Within r2SCAN meta-GGA, a Ga atom (bonded to 4 O at 1.81 to 1.86 Å) in amorphous In-Ga-O with In:Ga = 2:1 (quenched structure 2, no defects) (remark: such values missed their lab check; a learned potential made the glass) is found to have a ⁷¹Ga quadrupolar coupling constant C_Q of 12.7 MHz and an EFG asymmetry parameter η of 0.74.